Calculated properties

hexagonal titanium tantalum indium carbide TiTaInC in P6$_3$mc (cell parameters taken from TiVInC) was studied in r2SCAN meta-GGA, where its resistivity ρ at 300 K equals 18.4 μΩ cm.
Ni3Sn-type InTi$_3$ was studied in r2SCAN meta-GGA, where its resistivity ρ at 300 K equals 68.1 μΩ cm.
Y3AuCu2 in P4/mmm was studied in r2SCAN meta-GGA, where its resistivity ρ at 300 K equals 25.7 μΩ cm.
tetragonal HfTa$_2$Al$_4$ intermetallic in I4/mmm was studied in DFT (PBEsol), where its resistivity ρ at 300 K equals 42.2 μΩ cm.
orthorhombic Ru$_3$NiAl$_4$ intermetallic in Pmmm was studied in DFT (PBEsol), where its resistivity ρ at 300 K equals 10.7 μΩ cm.
hexagonal ZrAs (zirconium monoarsenide) in P6$_3$/mmc (NiAs-type before relaxation) was studied in DFT (PBEsol), where its resistivity ρ at 300 K equals 36.6 μΩ cm.
Within r2SCAN meta-GGA, tetragonal magnesium ruthenium arsenide MgRuAs in P4/nmm is found to have a resistivity ρ at 300 K of 84.3 μΩ cm.
Within r2SCAN meta-GGA, trigonal scandium sulfide Sc$_2$S in P$\bar{3}$m1 is found to have a resistivity ρ at 300 K of 50.9 μΩ cm.
Within DFT (PBEsol), orthorhombic tantalum niobium molybdenum phosphide TaNbMo$_2$P$_4$ in Amm2 is found to have a resistivity ρ at 300 K of 17.9 μΩ cm.
tetragonal strontium iridium silicide SrIrSi in P4/nmm was studied in r2SCAN meta-GGA, where its resistivity ρ at 300 K equals 23.0 μΩ cm.
Within DFT (PBEsol), tetragonal CaMgCu intermetallic in P4/nmm is found to have a resistivity ρ at 300 K of 8.9 μΩ cm.
Within DFT (PBEsol), rocksalt zirconium nitride (+0.8% (110) biaxial strain) is found to have a resistivity ρ at 300 K of 11.8 μΩ cm. Experimentally, unstrained ZrN (Fm-3m) has a resistivity of 20 μΩ cm (ceramic).
tetragonal yttrium nickel copper carbide Y$_2$NiCuC in P4/mmm was studied in DFT (PBEsol), where its resistivity ρ at 300 K equals 23.5 μΩ cm.
Within DFT (PBEsol), hexagonal CaAu$_2$Al intermetallic in P6$_3$/mmc is found to have a resistivity ρ at 300 K of 13.6 μΩ cm.
hexagonal lanthanum palladium copper germanide La$_2$PdCuGe$_2$ in P$\bar{6}$m2 was studied in r2SCAN meta-GGA, where its resistivity ρ at 300 K equals 48.0 μΩ cm.
rhombohedral scandium nitride Sc$_2$N in R$\bar{3}$m was studied in DFT (PBEsol), where its resistivity ρ at 300 K equals 23.7 μΩ cm.
hexagonal Zr$_4$AsN$_2$S in P$\bar{6}$m2 was studied in DFT (PBEsol), where its resistivity ρ at 300 K equals 25.0 μΩ cm.
monoclinic zirconium tantalum vanadium silicide ZrTaVSi$_6$ in P2 was studied in DFT (PBEsol), where its resistivity ρ at 300 K equals 18.1 μΩ cm.
Within r2SCAN meta-GGA, cubic LaPt$_4$Pd intermetallic in F$\bar{4}$3m is found to have a resistivity ρ at 300 K of 26.9 μΩ cm.
MoSi2-type Zr2Pd in I4/mmm was studied in r2SCAN meta-GGA, where its resistivity ρ at 300 K equals 20.1 μΩ cm.
tetragonal TiAg$_2$ intermetallic in P4/nmm was studied in r2SCAN meta-GGA, where its resistivity ρ at 300 K equals 16.8 μΩ cm.
tetragonal magnesium rhodium boride MgRh$_2$B$_2$ in I4/mmm (cell parameters taken from MgCo$_2$B$_2$) was studied in DFT (PBEsol), where its resistivity ρ at 300 K equals 7.2 μΩ cm.
Within r2SCAN meta-GGA, ZrW2AlC2 in P63/mmc (on the lattice of ZrTa2AlC2) (remark: doubtful) is found to have a resistivity ρ at 300 K of 123.7 μΩ cm.
Al2NP in P-4m2 (-2.4% uniaxial strain along [100]) was studied in DFT (PBEsol) (remark: doubtful), where its resistivity ρ at 300 K equals 44.1 μΩ cm.
cubic Sr$_3$CaAu intermetallic in Pm$\bar{3}$m was studied in DFT (PBEsol), where its resistivity ρ at 300 K equals 18.0 μΩ cm.
rhombohedral Ge$_3$C in R3m was studied in r2SCAN meta-GGA (remark: doubtful), where its resistivity ρ at 300 K equals 60.8 μΩ cm.
tetragonal ruthenium cobalt nickel silicide RuCo$_2$NiSi$_8$ in P4/mmm (+2% (001) biaxial strain) was studied in DFT (PBEsol), where its resistivity ρ at 300 K equals 40.8 μΩ cm.
Within DFT (PBEsol), LuY2Cu in P4/mmm is found to have a resistivity ρ at 300 K of 54.2 μΩ cm.
Within DFT (PBEsol), tetragonal platinum zinc silicide PtZnSi in P4/nmm is found to have a resistivity ρ at 300 K of 17.7 μΩ cm.
Within DFT (PBEsol), tetragonal zirconium niobium selenide ZrNbSe$_4$ in I$\bar{4}$m2 is found to have a resistivity ρ at 300 K of 165.3 μΩ cm.
Within r2SCAN meta-GGA, tetragonal Cu$_2$SrGeP in I4mm is found to have a resistivity ρ at 300 K of 16.3 μΩ cm.
La2GaTe in R-3m was studied in r2SCAN meta-GGA, where its resistivity ρ at 300 K equals 135.5 μΩ cm.